First-principles data

According to DD-PBE0 on HSE06 geometries, a defect pair of an Al substitutional on Si and an Al substitutional on Si (Al$_{\mathrm{Si}}$–Al$_{\mathrm{Si}}$) in 3C-SiC [F-43m, no. 216] (3C polytype, charge -1, spin 1/2, about C2v symmetry, nucleus: Si with 4 C at 1.83 to 1.89 Å, 1.83 Å from the atom with the most spin, mean of 2 alike) has a spin-up minus spin-down electron count in the atom's Voronoi cell of 0.002 electrons.
At the HSE06+D3(BJ) level, W on Hf's site near the interface of amorphous HfO2 on monolayer WS2 (2.8 Å into the amorphous HfO2 from interface 1, at a site bonded to 6 O) (remark: one site in one model; this method missed its lab check) shows a Fermi-contact term A$_{iso}$ for W-183, atom of highest spin density, q = +1 of -142.6 MHz.